Simulation summary

According to non-SCC DFTB+LJ (tight binding), a two-dimensional (2D) nanosheet of boron nitride (BN) (Fmm2) (3 layers) has a m$_{e}$* of 0.52 m₀.